Calculated properties

When the reaction IrCl3* → IrCl2* + Cl* on Si-terminated IrSi(011) (axes b < a < c) precovered with 8.3 I per nm² (periodic surface cell of 1.57 square nanometres) is calculated with harmonic transition-state theory on rev-vdW-DF2 (remark: this method missed its lab check on clean surfaces' barriers; the layer rearranges into a higher form than its reference, and a lower one may exist; any barrier to entering the layer is left out; only an estimate, as no saddle converged; may be too fast, as any rise to the separated fragments isn't counted), the log10 of the reaction probability per collision from the gas (300 °C, if the layer doesn't block it) is 0.0.
We ran harmonic transition-state theory on RPBE//rev-vdW-DF2 on the elementary step MoOCl4* → MoOCl3* + Cl* on the Si termination of Mo3Si(110) at 14.8 nm⁻² O precoverage (periodic surface cell of 1.35 square nanometres) (remark: the layer has a lower arrangement that the search missed; the surface itself rearranges; the layer rearranges into a higher form than its reference, and a lower one may exist; any barrier to entering the layer is left out; may be too fast, as any rise to the separated fragments isn't counted) and found that its log10 of the reaction probability per collision from the gas (300 °C, if the layer doesn't block it) is -21.6.
When the reaction MoOCl4* → MoCl4* + O* on Mo(321) precovered with 16.2 B per nm² (1.11 nm² cell) is calculated with harmonic transition-state theory on r2SCAN+rVV10//rev-vdW-DF2 (remark: the same calculation in rev-vdW-DF2 missed its lab check on clean surfaces' barriers; the search may have missed a lower arrangement of the layer; the barrier may be far too high, as the top wasn't joined to the reactant; no saddle, as the path falls straight to the products; may be too fast, as any rise to the separated fragments isn't counted), the log10 of the reaction probability per collision from the gas (300 °C) is 0.0.
When the reaction Ru(CH2CHCHCH2)(PhEt)* → Ru(CH2CHCHCH)(PhEt)* + H* on Ru(0001) precovered with 10.1 H per nm² (1.59 nm² cell, PhEt: ethylbenzene) is calculated with harmonic transition-state theory on RPBE//rev-vdW-DF2 (remark: the search may have missed a lower arrangement of the layer; may be too fast, as any rise to the separated fragments isn't counted), the log10 of the reaction probability per collision from the gas (300 °C, if the layer doesn't block it) is -12.7.
When the reaction AlCl3* → AlCl2* + Cl* on Al/Rh-terminated RhAl(110) precovered with 15.8 Rh per nm² (1.01 nm² cell) is calculated with harmonic transition-state theory on r2SCAN+rVV10//rev-vdW-DF2 (remark: the same calculation in rev-vdW-DF2 missed its lab check on clean surfaces' barriers; may be too fast, as any rise to the separated fragments isn't counted), the log10 of the reaction probability per collision from the gas (300 °C) is 0.0.
When SiH3Cl(ads) → SiH2Cl(ads) + H(ads) on MoSi2(112) (tetragonal, Si termination, Br precoverage 6.5 nm⁻²) (periodic surface cell of 1.24 square nanometres) is calculated with harmonic transition-state theory on optB88-vdW//rev-vdW-DF2 (remark: the same calculation in rev-vdW-DF2 missed its lab check on clean surfaces' barriers; the layer has a lower arrangement that the search missed; the barrier may be too high, as the path starts above the reactants' lowest state; the surface itself rearranges; the layer rearranges into a higher form than its reference, and a lower one may exist), the log10 of the reaction probability per collision from the gas (300 °C, if the layer doesn't block it) is -9.8.
When AlI3* → AlI2* + I* on Cl-precovered Al/Ir-terminated IrAl(110) (7.8 Cl/nm²) (periodic surface cell of 1.02 square nanometres) is calculated with harmonic transition-state theory on optB88-vdW//rev-vdW-DF2 (remark: the same calculation in rev-vdW-DF2 missed its lab check on clean surfaces' barriers; the barrier may be too high, as the path starts above the reactants' lowest state; any barrier to entering the layer is left out; the saddle is mainly another motion than the bond's breaking; may be too fast, as any rise to the separated fragments isn't counted), the log10 of the reaction probability per collision from the gas (300 °C, if the layer doesn't block it) is -4.0.
We ran harmonic transition-state theory on r2SCAN+rVV10//rev-vdW-DF2 on the elementary step HCN* → CH* + N* on Si-terminated WSi2(112) (tetragonal phase) at an initial N* coverage of 12.1 nm⁻² (periodic surface cell of 1.24 square nanometres) (remark: the same calculation in rev-vdW-DF2 missed its lab check on clean surfaces' barriers; the layer has a lower arrangement that the search missed; the barrier may be too high, as the path starts above the reactants' lowest state; the saddle has no imaginary mode on a rigid slab; the surface itself rearranges; counts from the reactant's rearranged layer; the top may be too high, as its layer is in a higher form than the reactant's; may include a further rebuilding of the surface; a lower path, on which other bonds change too, may exist; the barrier may be too low, as DFT didn't follow the whole path; any barrier to entering the layer is left out) and found that its log10 of the reaction probability per collision from the gas (300 °C, if the layer doesn't block it) is -0.3.
When the decomposition of Si3H8* to SiH3SiH2* + SiH3* on CO-covered Ni/Si-terminated NiSi(111) at 8.6 CO/nm² (periodic surface cell of 1.16 square nanometres) is calculated with harmonic transition-state theory on RPBE//rev-vdW-DF2 (remark: the barrier may be too high, as the path starts above the reactants' lowest state; the surface itself rearranges; the layer rearranges into a higher form than its reference, and a lower one may exist), the log10 of the reaction probability per collision from the gas (300 °C, if the layer doesn't block it) is -46.2.
We ran harmonic transition-state theory on RPBE//rev-vdW-DF2 on the reaction AlH3(N(CH3)3)* → AlH2(N(CH3)3)* + H* on Al-terminated θ-CuAl2(001) precovered with 2.2 Me-amd per nm² (1.83 nm² cell, Me-amd: N,N'-dimethylacetamidinate) (remark: the layer has a lower arrangement that the search missed; the layer rearranges into a higher form than its reference, and a lower one may exist; may be too fast, as any rise to the separated fragments isn't counted) and found that its log10 of the reaction probability per collision from the gas (300 °C, if the layer doesn't block it) is -14.2.
When the reaction IrCp(CO)2* → Ir(cyclo[CCHCHCHCH])(CO)2* + H* on Ir(211) precovered with 7.7 CO per nm² (periodic surface cell of 1.82 square nanometres) is calculated with harmonic transition-state theory on rev-vdW-DF2 (remark: this method missed its lab check on clean surfaces' barriers; may be too fast, as any rise to the separated fragments isn't counted), the log10 of the reaction probability per collision from the gas (300 °C, if the layer doesn't block it) is 0.0.
We ran harmonic transition-state theory on RPBE//rev-vdW-DF2 on the reaction AlH3(N(CH3)3)* → AlH2(N(CH3)3)* + H* on Al/Ni-terminated NiAl(110) precovered with 3.7 (Cp) per nm² (1.64 nm² cell) (remark: the layer rearranges into a higher form than its reference, and a lower one may exist; may be too fast, as any rise to the separated fragments isn't counted) and found that its log10 of the reaction probability per collision from the gas (300 °C, if the layer doesn't block it) is -7.8.
When the reaction HI* → H* + I* on Si-terminated NbSi2(10-12) precovered with 7.8 F per nm² (1.53 nm² cell) is calculated with harmonic transition-state theory on rev-vdW-DF2 (remark: this method missed its lab check on clean surfaces' barriers; the layer has a lower arrangement that the search missed; the barrier may be too high, as the path starts above the reactants' lowest state; the surface itself rearranges; counts from the reactant's rearranged layer; the top may be too high, as its layer is in a higher form than the reactant's; any barrier to entering the layer is left out), the log10 of the reaction probability per collision from the gas (300 °C, if the layer doesn't block it) is -4.2.
We ran harmonic transition-state theory on rev-vdW-DF2 on decomposition of RuO4* to RuO3* + O* on Ru/Si-terminated RuSi(110) in the CsCl structure type, preloaded with 14.4 Si/nm² (periodic surface cell of 0.97 square nanometres) (remark: this method missed its lab check on clean surfaces' barriers; the surface itself rearranges; the barrier may be far too high, as the top wasn't joined to the reactant; no saddle, as the path falls straight to the products; may be too fast, as any rise to the separated fragments isn't counted; further bonds break past the saddle) and found that its log10 of the reaction probability per collision from the gas (300 °C) is 0.0.
When the SiH4* → SiH3* + H* step on Co/Si-terminated CoSi(100) carrying 2.6 preadsorbed acetylacetonate (acac) ligands per nm² (1.56 nm² cell, acac: acetylacetonate) is calculated with harmonic transition-state theory on rev-vdW-DF2 (remark: this method missed its lab check on clean surfaces' barriers; the barrier may be too high, as the path starts above the reactants' lowest state; any barrier to entering the layer is left out), the log10 of the reaction probability per collision from the gas (300 °C, if the layer doesn't block it) is -0.1.
When the reaction SiH3Cl* → SiH3* + Cl* on Si-terminated PtSi(011) (axes b < a < c) precovered with 15.8 Si per nm² (1.58 nm² cell) is calculated with harmonic transition-state theory on RPBE//rev-vdW-DF2 (remark: the search may have missed a lower arrangement of the layer), the log10 of the reaction probability per collision from the gas (300 °C) is -9.9.